[ωB97X-D3(BJ)] transition state of the gas-phase oxygen transfer CuI + N2O → CuOI + N2, singlet path (remark: spin-contaminated): r_N–O (breaking bond) = 1.66 angstrom, order of the breaking nitrogen-oxygen bond from Mayer analysis = 0.42, length of the forming Cu–O bond = 1.82 angstrom, Cu–O Mayer bond order (forming bond) = 0.87
[ωB97X-D3(BJ)] transition state of the gas-phase oxygen transfer MoCp(CO)(NO) + N2O → MoOCp(CO)(NO) + N2, singlet path: r_N–O (breaking bond) = 1.51 angstrom, order of the breaking nitrogen-oxygen bond from Mayer analysis = 0.60, length of the forming Mo–O bond = 2.07 angstrom, Mo–O Mayer bond order (forming bond) = 0.95